Calculated properties

* ordered Al0.75Ga0.25As (space group P-43m, #215), -1.5% biaxial strain in the (111) plane: DFT (PBEsol) (remark: doubtful) mean electronic relative permittivity 10.40
* beta-PbF2, +4.5% shear strain between [110] and [001]: DFT (PBEsol) mean electronic relative permittivity 3.342, long-wavelength refractive index (mean over directions) 1.828; vs observed: unstrained PbF2 (fluorite, Fm-3m): electronic permittivity = 2.9 (approximate value); unstrained PbF2 (β, Fm-3m): refractive index = 1.7545 (at 706.52 nm, 291.65 K)
* Ba2CaTeO6 (space group Fm-3m, #225), at 6 GPa: DFT (PBEsol) mean electronic relative permittivity 4.033
* zinc-blende GaP (space group F-43m): DFT (PBE) mean electronic relative permittivity 10.64, long-wavelength refractive index (mean over directions) 3.262, birefringence (extraordinary less ordinary index) 0.000; vs observed: electronic permittivity = 9.1 (optical dielectric constant), refractive index = 3.3 (300 K)
* ordered MoSe1.5Te0.5 (space group P3m1, #156), +1.5% uniaxial strain along [0001]: PBE+D3(BJ) (remark: doubtful) mean electronic relative permittivity 15.19, long-wavelength refractive index (mean over directions) 3.898
* MgSiN2 (space group R-3m, #166): DFT (PBE) mean electronic relative permittivity 5.108, long-wavelength refractive index (mean over directions) 2.260, birefringence (extraordinary less ordinary index) -0.073
* Li3P (space group P6/mmm, #191): DFT (PBEsol) mean electronic relative permittivity 5.317, long-wavelength refractive index (mean over directions) 2.306
* wurtzite AlSb (space group P63mc): DFT (PBE) (remark: doubtful) mean electronic relative permittivity 11.76; vs observed: AlSb (F-43m): electronic permittivity = 10 (300 K)
* ordered Mg0.25Zn0.75Te (space group Pmm2, #25): DFT (PBE) (remark: doubtful) mean electronic relative permittivity 8.040, long-wavelength refractive index (mean over directions) 2.836
* B4 MgO: DFT (PBE) mean electronic relative permittivity 3.008; vs observed: MgO (NaCl type, Fm-3m): electronic permittivity = 2.95 (infrared reflectivity oscillator fit)
* ZnSe, +3.6% biaxial strain in the (001) plane, other dimensions held: DFT (PBEsol) (remark: doubtful) mean electronic relative permittivity 7.863, long-wavelength refractive index (mean over directions) 2.804; vs observed: unstrained ZnSe (F-43m): electronic permittivity = 5.7, refractive index = 2.4 (mean value)
* MgIn2HfO6 (space group P-3m1, #164), +1.5% uniaxial strain along [11-20]: r²SCAN+D3(BJ)-ATM mean electronic relative permittivity 4.347, long-wavelength refractive index (mean over directions) 2.085
* ordered ZnTe0.75S0.25 (space group P-43m, #215): DFT (PBEsol) (remark: doubtful) mean electronic relative permittivity 8.609
* PbMgSSe (space group R3m, #160): DFT (LDA) mean electronic relative permittivity 7.195, long-wavelength refractive index (mean over directions) 2.682, birefringence (extraordinary less ordinary index) -0.002
* TiSiC2 (space group P3m1, #156), +2% biaxial strain in the (0001) plane: DFT (PBE) (remark: doubtful) mean electronic relative permittivity 13.45
* alpha-NaAlO2: DFT (PBE) mean electronic relative permittivity 2.972, long-wavelength refractive index (mean over directions) 1.724; vs observed: NaAlO2 (Pna21): refractive index = 1.566 (at 589 nm)